Computed values

3C-SiC in F-43m, Mn atom occupying a C lattice site, net charge +2, 3 unpaired e⁻, Mn relaxes off-site to a V-Mn_i-like complex, 1E20 defects/cc, no scattering by free electrons or holes, 300 K, single-mode relaxation time approximation
functional: PBEsol (partly with r²SCAN force constants) + T-matrix and Boltzmann transport
remark: the same calculation in r2SCAN missed its lab check on dopants that give free carriers; the defect's scattering is probably a little low; leaves out scattering by the defect's spin or reorientation; may not be converged in the phonon mesh; from a small supercell, whose images affect the defect strongly
frequency at which the cumulative κL reaches 50% of its total: 1.8 THz
Λph at 50% cumulative κph: 2900 nm